## Co2TaAl [P4/mmm]
DFT-r2SCAN results
average Bader volume per Co atom: 15.9 Å^3
average Bader volume per Ta atom: 13.6 Å^3
average Bader volume per Al atom: 7.4 Å^3

## Tb4Ir7Ge6 [Im-3m]
DFT-r2SCAN results
reflectance at 450 nm: 50 %
reflectance at 550 nm: 54 %
reflectance at 633 nm: 49 %
reflectance at 650 nm: 48 %